monoclinic hafnia, substitutional Rh on the Hf site, charge 0, spin 1/2, about C1 symmetry, nucleus: O with 1 Rh at 1.96 Å and 2 Hf at 2.07 to 2.09 Å, 1.96 Å from the atom with the most spin / r²SCAN on HSE06 geometries (remark: in a test radical the isotropic part was over 25% off the all-electron value) / isotropic ¹⁷O hyperfine constant A$_{iso}$ -1.15 MHz / ¹⁷O anisotropic HFCC A$_{aniso}$ (A∥ = A$_{iso}$ + 2A_aniso) -3.92 MHz
HfF4(-111), reaction Hf* + 4 F* + Zn(C2H5)2(g) → Hf vacancy + HfF3(C2H5)(g) + ZnF(C2H5)(g) at a top Hf atom (originally bonded to 6 F), 1.78 nm² cell / r²SCAN+rVV10 (remark: this method missed its lab check on which materials etch) / overall reaction energy per removed atom 3.99 eV
O_i near the a-Al$_{2}$O$_{3}$/a-InGa$_{3}$Zn$_{2}$O$_{8}$ interface, z = 2.4 Å into a-Al$_{2}$O$_{3}$ (z = 0 at interface 1), bonding neighbors: q = 0, 3 Al + 1 O, and q = -2, 4 Al / HSE06 (remark: one site in one model; shallow levels aren't counted) / equilibrium charge state for E$_{F}$ = E$_{VBM}$ of a-InGa$_{3}$Zn$_{2}$O$_{8}$ 0.00 e / most stable charge state when E$_{F}$ lies at the CBM of a-InGa$_{3}$Zn$_{2}$O$_{8}$ -2 e
[Ce(C$_{3}$H$_{2}$O$_{4}$)$_{2}$(OH)(H$_{2}$O)$_{2}$]²⁻ dianion in the aqueous phase, distorted pentagonal bipyramidal, doublet, ligand bound by 4 carboxyl O; ligand, in any protonation state: malonate / ωB97M-V/SMD//B3LYP-D4 with no outer waters / Ce partial atomic charge (IAO) 1.29 e / mean intrinsic atomic orbital charge per malonate ligand -1.50 e / average net charge per water ligand from IAO population analysis 0.11 e / net IAO charge on coordinated hydroxide -0.51 e / max q$_{IAO}$(H) 0.424 e / spin population at the Ce center 1.01
amorphous oxide of In and Ga in the atomic ratio 2:1, In atom (neighbours O at 2.04, 2.05, 2.10, 2.16 and 2.35 Å; nearest metal In at 3.07 Å; 2.32 Å from the defect) at interstitial H (charge +1; as a hydroxyl; nearest metals In at 2.3 Å, Ga at 2.4 Å, Ga at 2.7 Å, In at 3.0 Å and In at 3.2 Å) / HSE06 on r²SCAN geometries (remark: such values missed their lab check, which had only other elements; a learned potential made the glass) / indium-115 quadrupolar coupling C_Q -262 MHz / η$_{Q}$ 0.81
amorphous In-Ga-Zn oxide (In:Ga:Zn = 3:2:1), O atom (bonded to 2 In, 1 Ga and 1 Zn at 1.85 to 2.43 Å), defect-free, quenched sample 8 / r²SCAN (remark: such values missed their lab check; a learned potential made the glass) / C_Q(¹⁷O) -3.30 MHz / η$_{Q}$ 0.65
O-covered Au(111) at a coverage of 10.3 O atoms/nm², starting from the clean surface, reaction O(g) → O(surface), surface unit cell of 0.87 nm² / rev-vdW-DF2//r²SCAN+rVV10 (remark: r2SCAN+rVV10 missed its lab check; a rebuilt layer, which a real surface needn't reach) / average ΔE of reaction over the coverage range from zero to the present coverage -3.25 eV
α-Al$_{2}$O$_{3}$(0001) bearing 15.3 bridging OH per nm² (hydroxylated), reaction O-H* + YCp3 → O-Y(C5H5)2* + CpH (first ligand exchange), 1.37 nm² surface cell / transition-state theory on r²SCAN+rVV10 (remark: this method missed its lab check on barriers) / log10 of the first-order rate constant in s⁻¹ for barrier crossing from the adsorbed state at 100 °C 0.4 / log10 of the first-order rate constant in s⁻¹ for barrier crossing from the adsorbed state at 200 °C 3.0 / log10 of the first-order rate constant in s⁻¹ for barrier crossing from the adsorbed state at 300 °C 4.7 / log10 of the first-order rate constant in s⁻¹ for barrier crossing from the adsorbed state at 400 °C 5.9
Rh(hfac)(CO)2 adsorbed on Rh(211) precovered with 1.1 hfac per nm², 1.78 nm² cell, hfac: hexafluoroacetylacetonate / rev-vdW-DF2 / shortest Rh(adsorbate)–Rh(surface) bond length 2.75 angstrom / nearest-neighbour C_ads–Rh_surf distance 1.95 angstrom / nearest-neighbour O_ads–Rh_surf distance 2.21 angstrom / Rh–C bond distance in the adsorbate 2.02 angstrom / longest carbon-oxygen bond length in the adsorbate 1.38 angstrom / longest rhodium-oxygen bond length in the adsorbate 2.31 angstrom
rock salt GaN with P on 4.17% of the anion sites, Ga$_{48}$P$_{2}$N$_{46}$ periodic cell, no epitaxial constraint, relaxed lattice / HSE06 on r²SCAN+rVV10 geometries (remark: the same calculation in r2SCAN+rVV10 missed its lab check) / energy relative to the wurtzite-type (B4) structure 975.9 meV per formula unit
N diffusion along the Mo(110)/Ta-terminated WC-type TaN(0001) coincidence interface, 15:14 surface unit cells, twist angle 0.4°, in-plane strain in TaN of 1.4% and -0.7% / RPBE (remark: the same calculation in r2SCAN missed its lab check; an idealized interface) / ΔE$_{sub}$ of N relative to the most stable N state there 2.31 eV / interstitial nitrogen energy relative to the most stable nitrogen state there 0.00 eV
amorphous carbon-doped silicon oxide (SiCOH) with a methyl/Si molar ratio of one third (represented by Si$_{30}$C$_{10}$O$_{55}$H$_{30}$), reaction Si-CH3 + HBr → Si-Br + CH4 of one molecule with one Si-CH3 bond, single typical site: bond length 1.83 Å, Si under attack with 3 O and 1 C neighbors, departing C with 3 H and 1 Si neighbors and angles to the bond of 110°, 110° and 112° / rev-vdW-DF2 on r²SCAN+rVV10 geometries (remark: the same calculation in r2SCAN+rVV10 missed its lab check on reaction energies; the glass is a bond-switching model) / reaction energy (relative to the gas-phase molecule and pristine glass, by-product in the gas phase, negative if exothermic) -0.86 eV